Computed values

| formula | space group | case | theory | remark | surface energy per unit area [J m-2] |
|---|---|---|---|---|---|
| (100)-oriented Ag$_{2}$Al$_{2}$La surface | P4/nmm | slab thickness = 6.6 Å | HSE06 hybrid DFT | doubtful: it includes the strain energy of another functional's geometry | 1.18 |
| (100)-oriented Co$_{4}$Fe$_{4}$Ni$_{5}$ surface | I4/m | slab thickness = 8.9 Å | MEAM (force field) | - | 2.27 |